DFT results

BaSnRuO5 in R3m; HSE06 (remark: the magnetic order is undecided); magnetic moment per atom: 0.00 Bohr magnetons per atom
rhombohedral Ir5 Mn3 Nb1 in R3, #146; r²SCAN; largest site-resolved magnetic moment: 3.59 Bohr magnetons; Js: 0.00 T; magnitude of the spin polarization at the Fermi level: 0.00 %; energy gain of the FM state over the most stable alternative spin configuration: -165 meV per magnetic atom
CaMn2F6 in Pbcn; r2SCAN+U; V/N: 13.0 Å3/atom
triclinic Al4 Fe2 Te12 Zn3 in P1, #1; r2SCAN+rVV10; crystallographic density Dx: 5.13 g/cm3; signed distance to the hull of all other phases (positive above): 41 meV/atom; cohesive energy: 3.26 eV/atom
orthorhombic F2 O4 Sc2 Zr1 in Pbca, #61; HSE06; calculated minimum direct energy gap: 5.22 eV
monoclinic Fe2 Ga1 Mn2 O24 Sr4 Y4 Zr3 in Cc, #9; r²SCAN; magnetic moment per atom: 0.00 Bohr magnetons per atom
tetragonal Cd1 Co2 Li1 Mn4 S8(103) slab in P4̄2m, #111; r²SCAN; E_surf: 0.72 J/m^2
monoclinic In2 O7 Ti2(110) slab in C2/m, #12; r²SCAN; E_surf: 1.09 J/m^2
triclinic Cu1 O6 S2 Sr1 in P1̄, #2; r²SCAN; E_f: -1.78 eV/atom
trigonal Cu1 O1 Sc1 in P3̄, #147; r²SCAN; crystallographic density Dx: 5.20 g/cm3; signed distance to the hull of all other phases (positive above): 118 meV/atom; cohesive energy: 5.71 eV/atom; DOS(EF): 0.30 per eV per atom
monoclinic Cu3 Hf1 O5 in Cm, #8; r²SCAN; magnetic moment per atom: 0.00 Bohr magnetons per atom
Rb2NaCrF6 in Fm-3m; r2SCAN+U (remark: the magnetic order is undecided); largest site-resolved magnetic moment: 2.41 Bohr magnetons; Js: 0.24 T; energy gain of the FM state over the most stable alternative spin configuration: 0.0 meV per magnetic atom
trigonal Co1 Hf1 S3 in P3̄m1, #164; r2SCAN+rVV10; crystallographic density Dx: 5.38 g/cm3; signed distance to the hull of all other phases (positive above): 55 meV/atom; cohesive energy: 5.41 eV/atom
Sc2TiSi in Pbcm; r²SCAN; signed distance to the hull of all other phases (positive above): 27 meV/atom; cohesive energy: 4.88 eV/atom; DOS(EF): 0.57 per eV per atom
orthorhombic Mg1 Se3 Zr1 in Imma, #74; r²SCAN; V/N: 25.8 Å3/atom
ZnInTe in P-3m1; r2SCAN+rVV10; magnetic moment per atom: 0.00 Bohr magnetons per atom